Calculated properties

LAK on r2SCAN geometries run on amorphous InGaZnO₄ with a low mass density of 4.75 g cm⁻³, O atom (bonded to 1 In, 1 Ga and 1 Zn at 1.83 to 2.17 Å), defect-free, quenched sample 7 (remark: such values missed their lab check; a learned potential made the glass) finished: ¹⁷O quadrupolar coupling constant C_Q = 3.47 MHz
DFT-r2SCAN run on amorphous In-Ga-Zn oxide (In:Ga:Zn = 3:1:2), O atom (bonded to 2 In and 1 Ga; to 1 In, 1 Ga and 1 Zn without the defect; 3.98 Å from the defect) at an O vacancy holding one H (charge -1; as H on metal; the missing O was bonded to 1 In, 1 Ga and 2 Zn; nearest metals Zn at 1.9 Å, Ga at 1.9 Å, Zn at 2.4 Å, In at 3.2 Å and Ga at 3.4 Å) (remark: such values missed their lab check; a learned potential made the glass; it may ionize in a larger cell; metals trap two of the electrons, and in HSE06 such forms are almost never as stable as charge +1) finished: ¹⁷O quadrupolar coupling constant C_Q = 4.93 MHz, asymmetry parameter of the nuclear quadrupole interaction = 0.10
LAK on r2SCAN geometries run on amorphous oxide with a metal composition of In:Ga:Zn = 1:4:1, O atom (bonded to 2 In and 1 Ga; 2.78 Å from the defect) at interstitial H (charge -1; as H on metal; nearest metals In at 1.9 Å, In at 2.0 Å, Zn at 2.8 Å, In at 2.9 Å and Ga at 3.2 Å) (remark: such values missed their lab check; a learned potential made the glass; usually not the lowest form at this charge) finished: ¹⁷O quadrupolar coupling constant C_Q = 4.66 MHz
DFT-r2SCAN run on amorphous oxide with a metal composition of In:Ga:Zn = 4:2:3, O atom (bonded to 3 In; to 4 In without the defect; 2.96 Å from the defect) at an O vacancy holding one H (charge +1; as H on metal; the missing O was bonded to 3 In; nearest metals In at 2.0 Å, In at 2.5 Å, Zn at 2.8 Å, In at 2.9 Å and In at 3.3 Å) (remark: such values missed their lab check; a learned potential made the glass) finished: ¹⁷O quadrupolar coupling constant C_Q = -3.16 MHz, asymmetry parameter of the nuclear quadrupole interaction = 0.78